Compound; System; Theory; Remark; ¹⁷O quadrupolar coupling constant C_Q [MHz]
amorphous InGaZnO4; "O atom (bonded to 3 Ga; 3.18 Å from the defect) at interstitial H (charge -1; as a hydroxyl; nearest metals Ga at 2.4 Å, Ga at 2.6 Å, Zn at 2.9 Å, In at 2.9 Å and Zn at 3.0 Å)"; LAK on r2SCAN geometries; "such values missed their lab check; a learned potential made the glass; it may ionize in a larger cell; metals trap two of the electrons, and in HSE06 such forms are almost never as stable as charge +1; includes a lasting rearrangement of the glass"; 5.24